With PBE+D3, we obtain for In2Ga3AlAsP5 [P1] (remark: doubtful: it includes the strain energy of another functional's geometry) an energy of mixing from In2Ga3AlAs6 and In2Ga3AlP6 in the C2 structure of 3.725 meV/atom.